First-principles data

(111) surface of silicon with every outermost atom terminated by a single bromine atom, etch step (*Si)3SiBr + MeOH(g) → (*Si)3Si(OCH3) + HBr(g) (MeOH replacing Br), A_cell = 1.15 nm² / transition-state theory on HSE06-D3(BJ)//r2SCAN+rVV10 with a ωB97M-V cluster correction (remark: r2SCAN+rVV10 missed its lab check on barriers) / log base 10 of the number of barrier crossings per second per open site from the gas at 25 °C and 1 Torr: -40.3 / log base 10 of the number of barrier crossings per second per open site from the gas at 250 °C and 1 Torr: -23.1 / log base 10 of the number of barrier crossings per second per open site from the gas at 600 °C and 1 Torr: -13.9 / log10 of the elementary-step rate constant in s⁻¹ from the adsorbed state at T = 25 °C: -33.8 / log10 of the elementary-step rate constant in s⁻¹ from the adsorbed state at T = 250 °C: -15.4
H-covered 3C-SiC(001)(2×1), reaction CH4(g) + H* → CH3* + H2(g) (exchange with a surface group; the two bonds swap partners) at a surface Si atom, in-plane supercell area 1.52 nm² / transition-state theory on RPBE//r2SCAN+rVV10 (remark: not checked against measurements) / decadic logarithm of the rate per available site in 1/s, from the gas phase over the barrier, at 1 Torr and 1100 °C: -9.8 / decadic logarithm of the rate per available site in 1/s, from the gas phase over the barrier, at 1 Torr and 1350 °C: -7.7 / decadic logarithm of the rate per available site in 1/s, from the gas phase over the barrier, at 1 Torr and 1600 °C: -6.1
α-cristobalite SiO2(101) with 4.9 single silanols per nm², reaction O-SiH(NMe2)2* + H2O → O-Si(NMe2)2(OH)* + H2 (co-reactant's ligand exchange; following O-H* + SiH(NMe2)3 → O-SiH(NMe2)2* + HNMe2; the grafted Si is bonded to one O of the surface), 1.63 nm² cell / transition-state theory on rev-vdW-DF2//r2SCAN+rVV10 (remark: r2SCAN+rVV10 missed its lab check on barriers; a higher saddle may lie on the way) / decadic logarithm of the rate of passage over the barrier (s⁻¹ per empty site) starting from gas at 1 Torr and 100 °C: -11.1 / decadic logarithm of the rate of passage over the barrier (s⁻¹ per empty site) starting from gas at 1 Torr and 200 °C: -8.5 / decadic logarithm of the rate of passage over the barrier (s⁻¹ per empty site) starting from gas at 1 Torr and 300 °C: -6.8 / decadic logarithm of the rate of passage over the barrier (s⁻¹ per empty site) starting from gas at 1 Torr and 400 °C: -5.6 / log10 surface reaction rate constant (s⁻¹, from the adsorbed state, 100 °C): -8.1 / log10 surface reaction rate constant (s⁻¹, from the adsorbed state, 200 °C): -3.9
otherwise clean InAs(001)-β2(2×4), reaction H2(g) + Cl* → H* + HCl(g) (exchange with a surface group; the molecule's H atom bonds to the surface group's Cl atom, and the rest of the molecule stays on the surface) at a surface In atom at the trench's edge, a neighbouring As bears H, 2.96 nm² cell / transition-state theory on rev-vdW-DF2//r2SCAN+rVV10 (remark: not checked against measurements; the products lie above the transition state) / decadic logarithm of the rate per available site in 1/s, from the gas phase over the barrier, at 1 Torr and 400 °C: -3.9 / decadic logarithm of the rate per available site in 1/s, from the gas phase over the barrier, at 1 Torr and 550 °C: -2.6 / decadic logarithm of the rate per available site in 1/s, from the gas phase over the barrier, at 1 Torr and 700 °C: -1.7
pristine InP(110) surface, etch step CF3I(g) → CF3 (on 1 In) + I (on 1 P) (CF3I breaking its C-I bond), 1.47 nm² slab cell / transition-state theory on ωB97M-V//r2SCAN+rVV10 (remark: not checked against measurements) / log10 of the rate in s⁻¹ at which a free site reacts over the barrier with the gas at 1 Torr, 25 °C: -9.9 / log10 of the rate in s⁻¹ at which a free site reacts over the barrier with the gas at 1 Torr, 250 °C: -5.0 / log10 of the rate in s⁻¹ at which a free site reacts over the barrier with the gas at 1 Torr, 600 °C: -2.2 / log10 k_ads→TS (s⁻¹) at 25 °C, adsorbed state as reactant: -7.7 / log10 k_ads→TS (s⁻¹) at 250 °C, adsorbed state as reactant: 1.0 / log10 k_ads→TS (s⁻¹) at 600 °C, adsorbed state as reactant: 5.7
amorphous Si3N4 with 4.3 NH2 and 4.3 NH per nm², etch step (*N)2Si(OH)2 + H2O(g) → (*N)Si(OH)3 + *NH (H2O breaking the Si-N back bond, with a neighbouring group of the surface as the proton's relay; once the site has reacted with 1 H2O), at the Si that starts bonded to O at 1.65, O at 1.66, N at 1.74 and N at 1.74 Å, whose 1.74 Å bond breaks, 1.16 nm² cell / transition-state theory on HSE06-D3(BJ)//r2SCAN+rVV10 (remark: r2SCAN+rVV10 missed its lab check on barriers; its edge-sharing tetrahedra may be unusually reactive; one patch of a glass that a learned potential made; one site of one small amorphous model; the surface is metastable, as it has a lower form) / log base 10 of the number of barrier crossings per second per open site from the gas at 25 °C and 1 Torr: -9.5 / log base 10 of the number of barrier crossings per second per open site from the gas at 250 °C and 1 Torr: -4.2 / log base 10 of the number of barrier crossings per second per open site from the gas at 600 °C and 1 Torr: -1.3 / log10 of the elementary-step rate constant in s⁻¹ from the adsorbed state at T = 25 °C: -9.5 / log10 of the elementary-step rate constant in s⁻¹ from the adsorbed state at T = 250 °C: 0.5 / log10 of the elementary-step rate constant in s⁻¹ from the adsorbed state at T = 600 °C: 5.8
Ge(111):H, reaction GaCl3(g) + H* → GaCl2* + HCl(g) (exchange with a surface group; the two bonds swap partners) at a surface Ge atom, in-plane supercell area 1.25 nm² / transition-state theory on ωB97M-V//r2SCAN+rVV10 (remark: not checked against measurements) / decadic logarithm of the rate per available site in 1/s, from the gas phase over the barrier, at 1 Torr and 300 °C: -5.0 / decadic logarithm of the rate per available site in 1/s, from the gas phase over the barrier, at 1 Torr and 400 °C: -3.9 / decadic logarithm of the rate per available site in 1/s, from the gas phase over the barrier, at 1 Torr and 500 °C: -3.1 / log10 k_ads→TS (k in s⁻¹) at 300 °C: 0.9 / log10 k_ads→TS (k in s⁻¹) at 400 °C: 2.7 / log10 k_ads→TS (k in s⁻¹) at 500 °C: 4.0
H-terminated Ge0.875Sn0.125(001)-(2×1) apart from the reaction site, pseudomorphically strained to Ge (−1.9%), reaction SiH2Cl2(g) → SiH2Cl* + Cl* (dissociative adsorption) at the two atoms of one dimer (bare Ge and bare Ge), in-plane supercell area 2.56 nm² / transition-state theory on RPBE//r2SCAN+rVV10 (remark: r2SCAN+rVV10 missed its lab check on barriers; one random arrangement of the alloy) / decadic logarithm of the rate per available site in 1/s, from the gas phase over the barrier, at 1 Torr and 300 °C: -5.7 / decadic logarithm of the rate per available site in 1/s, from the gas phase over the barrier, at 1 Torr and 400 °C: -4.7 / decadic logarithm of the rate per available site in 1/s, from the gas phase over the barrier, at 1 Torr and 500 °C: -3.9
(0001) LaF3 surface, ligand transfer F* + Al(CH3)3 → CH3* + AlF(CH3)2, which hands CH3 to a top La atom (originally bonded to 9 F; already with 1 CH3 in place of as many F), 1.33 nm² slab cell / transition-state theory on RPBE//r2SCAN+rVV10 (remark: r2SCAN+rVV10 missed its lab check on barriers; a higher saddle may lie on the way; a lower path may exist) / log10 of the rate in s⁻¹ at which a free site reacts over the barrier with the gas at 1 Torr, 150 °C: -19.3 / log10 of the rate in s⁻¹ at which a free site reacts over the barrier with the gas at 1 Torr, 250 °C: -15.8 / log10 of the rate in s⁻¹ at which a free site reacts over the barrier with the gas at 1 Torr, 350 °C: -13.4
hydroxylated monoclinic HfO2 (-111) with terminal and bridging OH densities of 2.3 and 2.3 nm⁻² respectively, reaction O-InMe2* + H2O → O-InMe(OH)* + CH4 (co-reactant's ligand exchange; following O-H* + InMe3 → O-InMe2* + CH4; the grafted In is bonded to one O and one OH of the surface), A_cell = 1.31 nm² / transition-state theory on rev-vdW-DF2//r2SCAN+rVV10 (remark: r2SCAN+rVV10 missed its lab check on barriers; a higher saddle may lie on the way; a lower path may exist; the barrier may be largely the molecule's release from another site) / decadic logarithm of the rate of passage over the barrier (s⁻¹ per empty site) starting from gas at 1 Torr and 300 °C: 2.7 / decadic logarithm of the rate of passage over the barrier (s⁻¹ per empty site) starting from gas at 1 Torr and 400 °C: 2.5 / log10 surface reaction rate constant (s⁻¹, from the adsorbed state, 100 °C): -2.2 / log10 surface reaction rate constant (s⁻¹, from the adsorbed state, 200 °C): 0.8 / log10 surface reaction rate constant (s⁻¹, from the adsorbed state, 300 °C): 2.8 / log10 surface reaction rate constant (s⁻¹, from the adsorbed state, 400 °C): 4.2
hydroxyl-covered α-Al2O3(0001) surface bearing 15.3 bridging OH groups nm⁻², reaction O-AlMe2* + N2O → O-AlMe(OMe)* + N2 (oxidant's insertion; following O-H* + AlMe3 → O-AlMe2* + CH4; the grafted Al is bonded to one O and one OH of the surface), in-plane supercell area 1.37 nm² / transition-state theory on rev-vdW-DF2//r2SCAN+rVV10 (remark: not checked against measurements) / decadic logarithm of the rate per available site in 1/s, from the gas phase over the barrier, at 1 Torr and 100 °C: -11.9 / decadic logarithm of the rate per available site in 1/s, from the gas phase over the barrier, at 1 Torr and 200 °C: -8.9 / decadic logarithm of the rate per available site in 1/s, from the gas phase over the barrier, at 1 Torr and 300 °C: -6.8 / decadic logarithm of the rate per available site in 1/s, from the gas phase over the barrier, at 1 Torr and 400 °C: -5.4 / log10 k_ads→TS (k in s⁻¹) at 100 °C: -6.0 / log10 k_ads→TS (k in s⁻¹) at 200 °C: -2.2
otherwise H-terminated Ge(001)-(2×1), reaction H2O(g) → OH* + H* (dissociative adsorption; OH goes to the Sn atom and H to the Ge atom) at the two atoms of one dimer (bare Ge and bare Sn), in-plane supercell area 2.56 nm² / transition-state theory on RPBE//r2SCAN+rVV10 (remark: r2SCAN+rVV10 missed its lab check on barriers) / decadic logarithm of the rate per available site in 1/s, from the gas phase over the barrier, at 1 Torr and 300 °C: -4.8 / decadic logarithm of the rate per available site in 1/s, from the gas phase over the barrier, at 1 Torr and 400 °C: -3.7 / decadic logarithm of the rate per available site in 1/s, from the gas phase over the barrier, at 1 Torr and 500 °C: -2.9
Si0.5Ge0.5(100)-(2×1), with one F on each dimer atom, etch step (*Ge)(*Si)(*SiF)GeF + HF(g) → (*Si)(*SiF)GeF2 + *GeH (HF breaking the Ge-Ge back bond), at the Ge that starts bonded to F at 1.75, Si at 2.40, Si at 2.47 and Ge at 2.43 Å, whose 2.43 Å bond breaks, 1.22 nm² cell / transition-state theory on RPBE//r2SCAN+rVV10 (remark: r2SCAN+rVV10 missed its lab check on barriers; one random arrangement of the alloy) / log base 10 of the number of barrier crossings per second per open site from the gas at 25 °C and 1 Torr: -23.2 / log base 10 of the number of barrier crossings per second per open site from the gas at 250 °C and 1 Torr: -12.0 / log base 10 of the number of barrier crossings per second per open site from the gas at 600 °C and 1 Torr: -5.9
β-ZrF4(100), ligand transfer F* + SiBr4 → Br* + SiFBr3, which hands Br to a top Zr atom (originally bonded to 6 F), 1.54 nm² cell / transition-state theory on ωB97M-V//r2SCAN+rVV10 (remark: r2SCAN+rVV10 missed its lab check on barriers) / log10 of the rate in s⁻¹ at which a free site reacts over the barrier with the gas at 1 Torr, 150 °C: -3.8 / log10 of the rate in s⁻¹ at which a free site reacts over the barrier with the gas at 1 Torr, 250 °C: -3.1 / log10 of the rate in s⁻¹ at which a free site reacts over the barrier with the gas at 1 Torr, 350 °C: -2.7 / log10 k_ads→TS (s⁻¹) at 150 °C, adsorbed state as reactant: 2.3 / log10 k_ads→TS (s⁻¹) at 250 °C, adsorbed state as reactant: 4.1 / log10 k_ads→TS (s⁻¹) at 350 °C, adsorbed state as reactant: 5.3
clean GaN(10-10) apart from one Si atom occupying the nearest like top-layer site not bonded to the site, reaction NH3(g) + CH3* → NH2* + CH4(g) (exchange with a surface group; the molecule's H atom bonds to the surface group's C atom, and the rest of the molecule stays on the surface) at a surface Ga atom, H on an adjacent N, 1.32 nm² surface cell / transition-state theory on r2SCAN+rVV10 (remark: not checked against measurements; a barrierless path may exist; its electronic state is in doubt) / decadic logarithm of the rate per available site in 1/s, from the gas phase over the barrier, at 1 Torr and 1100 °C: 4.8 / log10 k_ads→TS (k in s⁻¹) at 700 °C: 8.2 / log10 k_ads→TS (k in s⁻¹) at 900 °C: 9.1 / log10 k_ads→TS (k in s⁻¹) at 1100 °C: 9.7
clean rutile TiO2(110) surface, ligand transfer O* + COCl2 → O-COCl* + Cl*, which hands Cl to a top Ti atom (originally bonded to 5 O), 1.15 nm² slab cell / transition-state theory on rev-vdW-DF2//r2SCAN+rVV10 (remark: not checked against measurements; sensitive to the slab's thickness) / log10 of the rate in s⁻¹ at which a free site reacts over the barrier with the gas at 1 Torr, 150 °C: 1.0 / log10 of the rate in s⁻¹ at which a free site reacts over the barrier with the gas at 1 Torr, 250 °C: 0.8 / log10 of the rate in s⁻¹ at which a free site reacts over the barrier with the gas at 1 Torr, 350 °C: 0.8 / log10 k_ads→TS (s⁻¹) at 150 °C, adsorbed state as reactant: 5.0 / log10 k_ads→TS (s⁻¹) at 250 °C, adsorbed state as reactant: 6.3 / log10 k_ads→TS (s⁻¹) at 350 °C, adsorbed state as reactant: 7.2
bare bixbyite Y2O3(111), etch step *Y + *OH + HBr(g) → *Y-Br + H2O(g) (HBr turning OH into H2O; once the site has reacted with 1 HBr), 1.94 nm² cell / transition-state theory on rev-vdW-DF2//r2SCAN+rVV10 (remark: not checked against measurements) / log base 10 of the number of barrier crossings per second per open site from the gas at 25 °C and 1 Torr: -1.1 / log base 10 of the number of barrier crossings per second per open site from the gas at 250 °C and 1 Torr: 0.5 / log base 10 of the number of barrier crossings per second per open site from the gas at 600 °C and 1 Torr: 1.4 / log10 of the elementary-step rate constant in s⁻¹ from the adsorbed state at T = 25 °C: 3.8 / log10 of the elementary-step rate constant in s⁻¹ from the adsorbed state at T = 250 °C: 7.4 / log10 of the elementary-step rate constant in s⁻¹ from the adsorbed state at T = 600 °C: 9.3
GaAs (111)B (clean, 2x2 reconstruction), reaction SiH4(g) → SiH3* + H* (dissociative adsorption) at two atoms of one trimer (bare As and bare As), in-plane supercell area 1.66 nm² / transition-state theory on rev-vdW-DF2//r2SCAN+rVV10 (remark: r2SCAN+rVV10 missed its lab check on barriers; a lower path may exist) / decadic logarithm of the rate per available site in 1/s, from the gas phase over the barrier, at 1 Torr and 400 °C: -9.4 / decadic logarithm of the rate per available site in 1/s, from the gas phase over the barrier, at 1 Torr and 550 °C: -7.0 / decadic logarithm of the rate per available site in 1/s, from the gas phase over the barrier, at 1 Torr and 700 °C: -5.3 / log10 k_ads→TS (k in s⁻¹) at 400 °C: -2.2
otherwise H-terminated diamond (111) surface, reaction H(g) + CH3* → CH4(g) (abstraction by a radical) at a surface C atom, H on an adjacent C, 0.88 nm² surface cell / transition-state theory on RPBE//r2SCAN+rVV10 (remark: r2SCAN+rVV10 missed its lab check on barriers) / decadic logarithm of the rate per available site in 1/s, from the gas phase over the barrier, at 1 Torr and 700 °C: 0.2 / decadic logarithm of the rate per available site in 1/s, from the gas phase over the barrier, at 1 Torr and 900 °C: 1.1 / decadic logarithm of the rate per available site in 1/s, from the gas phase over the barrier, at 1 Torr and 1100 °C: 1.7